Crystal; Symmetry; System; Functional; Remark; Result
MnPtCu2; P4/mmm; neutral Mn-on-Pt antisite, 32-atom cell, from the pure elements; BEEF-vdW; doubtful: it includes the strain energy of another functional's geometry; E_f 1.40 eV
W3NbS5Te3; #156; point defect As_S (site 3 of 5), on 1 of 15 sublattice sites; vdW-DF2; doubtful; electronic density of states near the Fermi level (within about 0.4 eV) 0.426 states/eV per atom